Compound & Space group & System & Method & Result \\
\hline
HfNi2As2 & P-3m1 & Cu substituting for Ni, 1 in 12 & MACE-MPA-0 (machine-learned potential) & substitution energy 0.61 eV \\
trigonal Ga2In3ScN6 & P3m1 & - & DD-r2SCANH & calculated widest gap near the Fermi level 1.997 eV; calculated gap between filled and empty levels 1.997 eV \\